DFT results

[r²SCAN with half a core hole] indium gallium oxide (amorphous, 1 In per 1 Ga), O atom (of those within 4 Å) whose 1s level changes most at an O vacancy (charge +2) (remark: such values missed their lab check; a learned potential made the glass; some sites aren't minima in HSE06; some sites include a lasting rearrangement of the glass): centroid of the O K-edge absorption (over 528 to 548 eV, with 1 eV broadening, calibrated to ZnO's measured peak, highest of 38 sites) = 539.51 eV, scatter (1σ) of the centroid of the O K-edge absorption (over 38 sites) = 0.35 eV, centroid of the O K-edge absorption (over 528 to 548 eV, with 1 eV broadening, calibrated to ZnO's measured peak, mean over the 10 sites where it's bonded to 2 In and 1 Ga) = 538.59 eV, centroid of the O K-edge absorption (over 528 to 548 eV, with 1 eV broadening, calibrated to ZnO's measured peak, mean over the 3 sites where it's bonded to 2 In and 2 Ga) = 538.82 eV, centroid of the O K-edge absorption (over 528 to 548 eV, with 1 eV broadening, calibrated to ZnO's measured peak, mean over the 3 sites where it's bonded to 3 In) = 538.50 eV, centroid of the O K-edge absorption (over 528 to 548 eV, with 1 eV broadening, calibrated to ZnO's measured peak, mean over the 9 sites where it's bonded to 3 In and 1 Ga) = 538.48 eV
[r²SCAN with a full core hole] amorphous In-Ga-Zn oxide (In:Ga:Zn = 2:2:1), random O atom, defect-free (remark: such values missed their lab check; a learned potential made the glass): centroid of the O K-edge absorption (over 528 to 548 eV, with 1 eV broadening, calibrated to ZnO's measured peak, mean over 64 sites) = 538.48 eV, centroid of the O K-edge absorption (over 528 to 548 eV, with 1 eV broadening, calibrated to ZnO's measured peak, lowest of 64 sites) = 537.93 eV, centroid of the O K-edge absorption (over 528 to 548 eV, with 1 eV broadening, calibrated to ZnO's measured peak, highest of 64 sites) = 539.18 eV, scatter (1σ) of the centroid of the O K-edge absorption (over 64 sites) = 0.26 eV, centroid of the O K-edge absorption (over 528 to 548 eV, with 1 eV broadening, calibrated to ZnO's measured peak, mean over the 11 sites where it's bonded to 2 In and 1 Ga) = 538.34 eV, centroid of the O K-edge absorption (over 528 to 548 eV, with 1 eV broadening, calibrated to ZnO's measured peak, mean over the 5 sites where it's bonded to 2 In, 1 Ga and 1 Zn) = 538.58 eV
[r²SCAN with a full core hole] indium zinc oxide (amorphous, 1 In per 5 Zn), O atom (of those within 4 Å) whose 1s level changes most at an O vacancy (charge 0) (remark: such values missed their lab check; a learned potential made the glass; some sites may ionize in a larger cell; some sites include a lasting rearrangement of the glass): centroid of the O K-edge absorption (over 528 to 548 eV, with 1 eV broadening, calibrated to ZnO's measured peak, mean over 24 sites) = 538.48 eV, centroid of the O K-edge absorption (over 528 to 548 eV, with 1 eV broadening, calibrated to ZnO's measured peak, lowest of 24 sites) = 538.14 eV, centroid of the O K-edge absorption (over 528 to 548 eV, with 1 eV broadening, calibrated to ZnO's measured peak, highest of 24 sites) = 538.96 eV, scatter (1σ) of the centroid of the O K-edge absorption (over 24 sites) = 0.23 eV, centroid of the O K-edge absorption (over 528 to 548 eV, with 1 eV broadening, calibrated to ZnO's measured peak, mean over the 9 sites where it's bonded to 1 In and 3 Zn) = 538.46 eV, centroid of the O K-edge absorption (over 528 to 548 eV, with 1 eV broadening, calibrated to ZnO's measured peak, mean over the 8 sites where it's bonded to 4 Zn) = 538.56 eV